Computed values

## amorphous Si3N4 with 4.3 NH2 and 4.3 NH per nm², carrying the product of Ru(tmm)(CO)3 → Ru(tmm)(CO)2* + CO, reaction Ru(tmm)(CO)2* + H2 → RuH(CO)2(tmm·H)* (and then RuC6H8O2 leaves to the gas), 1.16 nm² supercell, gas pressure 10 Pa
transition-state theory on HSE06-D3(BJ)//r²SCAN+rVV10 results
remark: not checked against measurements; its edge-sharing tetrahedra may be unusually reactive; one patch of a glass that a learned potential made; the slab has a lower form
lg(k/s⁻¹) for the reaction starting from the adsorbed state, 250 °C: 1.9